DFT results

* GeSiO3 [No. 221]: mBJ lowest photon energy hν with α ≥ 10 μm⁻¹ 4.137 eV, reflectivity R(λ = 589 nm) 17.42 %, real part of the complex refractive index at 589 nm 2.433, imaginary part of the refractive index at 589 nm 0.000, real part of the complex refractive index at 193 nm 2.378, imaginary part of the refractive index at 193 nm 1.593
* MoTiGe2Si2 [No. 22]: DFT-HSE06 (remark: without LO-TO splitting) maximum zone-center phonon frequency (no LO-TO splitting) 413 cm-1